DFT results

initially clean TiO2-terminated tetragonal SrTiO3(001) slab with 7.4 HF per square nanometre adsorbed, 1.21 nm² cell; r2SCAN+rVV10 (remark: a rebuilt layer, which a real surface needn't reach); average Bader charge on added F atoms bonded to 2 Sr and 2 Ti -0.81 e; mean fluorine–strontium bond length for newly added fluorine bonded to 2 strontium and 2 titanium 2.596 Å; mean length of the F–Ti bonds of added F bonded to 2 Sr and 2 Ti 2.127 Å